crystal & symmetry & system & method & magnetic moment [μB/atom] \\
\hline
AgFe$_2$Ga$_3$ & P4/mmm, no. 123 & same cell size and shape as Fe$_2$AgAl$_3$ & PBEsol+SOC & 0.12 \\